{"formula": "1T-HfS₂", "sg": "P3̄m1", "xc": "a constant relaxation time in r2SCAN with spin-orbit coupling", "thermopower at 600 K for electron doping of 10²¹ cm⁻³ within the constant scattering time approximation [μV/K]": -140, "S (p-type, 10²¹ cm⁻³, 600 K, constant τ) [μV/K]": 95}
{"formula": "NaLi3TiSe4", "sg": "P-43m", "case": "temperature: 600, doping: 21", "xc": "a constant relaxation time in r2SCAN with spin-orbit coupling", "thermopower at 600 K for electron doping of 10²¹ cm⁻³ within the constant scattering time approximation [μV/K]": -186, "S (p-type, 10²¹ cm⁻³, 600 K, constant τ) [μV/K]": 159}
{"formula": "PtPbCl₆", "sg": "R3̄m", "xc": "a constant relaxation time in r2SCAN with spin-orbit coupling", "thermopower at 600 K for electron doping of 10²¹ cm⁻³ within the constant scattering time approximation [μV/K]": -105, "S (p-type, 10²¹ cm⁻³, 600 K, constant τ) [μV/K]": 185}